Calculated properties

At the DFT (r2SCAN) level, Li₂MnS₄Si [Pna2₁] shows a distance to the convex hull of 0.0 meV/atom, an E_coh of 4.07 eV atom⁻¹ and a density of 2.32 g cm⁻³.